Computed values

InGaAl4P2As4 (Cm), +3% biaxial strain in the (100) plane, other dimensions held / PBEsol / energy relative to the unstrained cell 21.48 meV/atom / mean in-plane stress, positive in tension 4.721 GPa
Rb$_3$Cr$_3$TeS$_5$ (Cm) / r2SCAN / net magnetic moment 0.75 μB/atom
calcium pyrovanadate (C2/m) / r2SCAN-L (remark: doubtful) / mean electron effective mass 2.15 m_e
Hf$_3$Sn$_2$S$_5$Se$_5$ (P3m1) / rVV10 (remark: without LO-TO splitting) / highest zone-center phonon frequency 314 cm-1
HfNbNiSi$_3$ (Amm2) / PBEsol / elastic Debye temperature 429.1 K
Ba3SrZnAu (Pmm2) / MACE-MPA-0 (machine-learned potential) / bulk modulus 19 GPa
Rb$_2$SrSnPbSe$_4$ (Cm) / r2SCAN (remark: doubtful) / mean electronic relative permittivity 5.791 / long-wavelength refractive index (mean over directions) 2.406
MoRu$_3$ (Pm$\bar{3}$m) / WC / computed band gap 0.00 eV
AuCu$_2$ (C2/m) / r2SCAN / density of states within about 0.4 eV of the Fermi level 0.287 states/eV per atom
beryllium telluride (P$\bar{3}$m1) / rMGGAC / computed smallest direct gap 3.723 eV; vs experiment: BeTe (F-43m): smallest direct gap = 4.2 eV
Ga4AsSb3 (Pmm2) / HSE06 / computed band gap 0.61 eV; vs experiment: GaAs0.25Sb0.75 (alloy, F-43m): band gap = 0.68 eV (polycrystal, 300 K, optical)
Ir$_3$PtCu$_4$ (P4/mmm) / PET-OMAD-S (machine-learned potential) / shear modulus (Hill average) 80.38 GPa / Young's modulus (Hill average) 215.5 GPa / elastic constant C11 355.4 GPa / elastic constant C12 196.7 GPa / elastic constant C13 175.8 GPa / elastic constant C33 257.7 GPa